Simulation summary

NiSi(010) (clean surface, Pnma indexing, b = shortest axis), surface Ni atom (bonded to 4 Si, and to 2 C of the adsorbate; 0.2 Å above the adsorbate-free surface's top heavy atom) beside intact adsorbed hexafluoroacetylacetone (enol), coverage 0.89 per nm² by r2SCAN+rVV10 (remark: the thin slab distorts; the surface is metastable, as it has a lower form) -> length of the shortest nickel–silicon bond 2.29 Å, maximum Ni–Si bond length 2.37 Å, minimum Ni–C bond distance to the adsorbed species 2.01 Å, longest Ni–C(ads) bond length 2.09 Å